DFT results

WMoTe4 (P-6m2), neutral Te-on-W antisite, 24-atom cell; HSEsol (remark: doubtful); net μ_spin per cell: 0.500 μ_B; largest local spin magnetic moment μ_spin: 0.066 μ_B